Calculated properties

Ca on Al's site next to a vacancy of N in wurtzite AlN (P63mc) (charge -1, spin 1/2, about C1 symmetry) was studied in PBEsol on HSE06 geometries, where its net unpaired spin on all aluminum atoms combined equals 0.60 electrons, its net unpaired spin on all calcium atoms combined equals 0.14 electrons and its net unpaired spin on all nitrogen atoms combined equals 0.26 electrons.

The Si-Zr pair (Si_{Al}–Zr_{Al}) in alpha-aluminum(III) oxide (charge state -1, total spin 1/2, approximate point group C1) was studied in HSE (remark: this charge is never the stable one), where its net unpaired spin on all aluminum atoms combined equals 0.06 electrons, its net unpaired spin on all oxygen atoms combined equals 0.29 electrons, its net unpaired spin on all silicon atoms combined equals 0.01 electrons and its net unpaired spin on all zirconium atoms combined equals 0.63 electrons.